Calculated properties

Q: What does r2SCAN give for an O atom (bonded to 2 In and 2 Zn; to 2 In and 1 Zn without the defect; 3.38 Å from the defect) at an O vacancy (charge +2; the missing O was bonded to 1 In, 1 Ga and 2 Zn; nearest metals Ga at 2.2 Å, In at 2.4 Å, Zn at 2.7 Å, Zn at 2.9 Å and Ga at 3.3 Å) in a-InGaZnO4 obtained at a quenching rate of 270 K ps⁻¹ (remark: not checked against measurements; a learned potential made the glass; without the cell's charged background, about 0.2 eV higher per unit of positive charge; with the core hole its sign may differ)?
A: The ΔE_B(O 1s, initial state) with respect to the pristine-film O average is 0.14 eV and the initial-state contribution to the O 1s binding energy shift, referenced to the same atom with no defect present is 0.24 eV.